Computed values

We ran r²SCAN on Sn substituting for Bi in Th5Bi3 in P63/mcm (8.33% Sn) and found that its lattice parameter along the a axis is 9.517 angstrom, its unit-cell edge length c is 6.529 angstrom, its doped-site bond distance d_avg, averaged over the 11 nearest neighbours is 3.450 angstrom and its relative change in volume per atom is 0.115 %.
When the (0 1 0) KNO3 phase IV surface (5.3 Å film) is calculated with HSE06, the calculated Eg (direct) is 5.518 eV.
We ran r²SCAN on the (0001) Ti2O3 surface in No. 167 (4.6 Å film) and found that its surface energy per unit area is 1.31 J/m^2.
We ran WC on the (0001) surface of 4H-Ag in P63/mmc (16.3 Å film) (remark: doubtful: the k-mesh, or the interpolation on it, may be too coarse) and found that its E_vac − EF is 4.60 eV. In experiments on Ag (phase not stated), the work function is 4.64 eV (one particular crystal face).
We ran HSE06@PBE on the (1 0 0) HfSiO4 surface in No. 119 (3.7 Å film) and found that its electron affinity χ is 3.13 eV.
When CsCl-type NiMn is calculated with GGA-PBEsol, the density of electronic states g(E) within roughly 0.2 eV on either side of the Fermi level is 0.764 states/eV per atom, the mean Fermi speed is 3.536 10⁵ m/s, the spin polarization near the Fermi level is -64.16 % and the largest local spin magnetic moment μ_spin is 3.428 Bohr magnetons.
We ran GGA-PBEsol on the (10-10) MoB2 surface in No. 194 (7.6 Å film) and found that its E_vac − EF is 4.45 eV.
We ran optB86b-vdW on a film, in (001) orientation, of Cu (about 11 Å thick) and found that its density of electronic states g(E) within roughly 0.2 eV on either side of the Fermi level is 0.334 states/eV per atom.
When ordered CdSe0.25S0.75 in No. 221 is calculated with revPBE (remark: doubtful: it includes the strain energy of another functional's geometry), the formation enthalpy is -0.45 eV/atom.
When cinnabar CdTe in P3121 is calculated with PBE+D3(BJ) (remark: doubtful: it includes the strain energy of another functional's geometry), the formation enthalpy is -0.29 eV/atom. In experiments on CdTe (F-43m), the formation enthalpy is -92 kJ/mol (298 K).
We ran vdW-DF-C09 on a two-dimensional crystal of TaSSe in No. 186 (1 layer) and found that its density of electronic states g(E) within roughly 0.2 eV on either side of the Fermi level is 0.811 states/eV per atom.
We ran r²SCAN on Cd3ZnS2Se2 in P3m1 and found that its lattice parameter along the a axis is 4.147 angstrom and its unit-cell edge length c is 13.76 angstrom.
When Ti2GeO6 in No. 5 is calculated with GGA-PBE, the calculated bandgap energy is 3.77 eV.
When substitutional Ga on the Ge site in WGeSi in No. 107 (1 in 9) is calculated with GGA-PBEsol, the substitution energy E_sub is -0.11 eV.
When the (11-20) La2O2Se surface in No. 164 (8.1 Å film) is calculated with PBE+D3(BJ), the ionisation energy is 4.00 eV.
We ran RPBE on the (0 1 0) ordered W0.5Mo0.5 surface in No. 65 (6.7 Å film) and found that its E_vac − EF is 4.59 eV.